First-principles data

Formula; System; Functional; Remark; E_B(Hf 4f) − E_B(Hf 4f, perfect crystal) [eV]
monoclinic HfO2; carbon on the oxygen site adjacent to silicon on the hafnium site, charge -2, on the O site with 4 Hf at 2.14 to 2.25 Å, atom: Hf with 6 O at 2.05 to 2.27 Å and 1 C at 2.27 Å, 2.3 Å from the defect; HSE06 ΔSCF on r2SCAN geometries; "such values missed their lab check, which had only other elements; the frozen core may make Hf's shifts 10 to 20% too large"; -1.30